Simulation summary

EuZrO2Cl2 (P4mm) | PBEsol | maximum local spin moment: 6.489 μ_B
Mn2Fe3CoNi4 (P4mm) | r2SCAN | theoretical E_g: 0.0 eV